{"compound": "wurtzite GaN", "space_group": "P6₃mc", "system": "+3% biaxial strain in the (0001) plane, other dimensions held", "method": "PBEsol", "static dielectric constant": 12, "observed": "unstrained GaN (hexagonal, P63mc): static permittivity 9 (298 K)"}
{"compound": "CaF₂", "space_group": "Fm3̄m", "method": "PBEsol", "static dielectric constant": 8, "observed": "static permittivity 6.85 (audio frequency)"}
{"compound": "scheelite-type ReNaO₄", "system": "+3.6% biaxial strain in the (001) plane, other dimensions held", "method": "PBEsol", "static dielectric constant": 11}
{"compound": "ScBN₂", "space_group": "P3m1", "method": "PBEsol", "static dielectric constant": 36}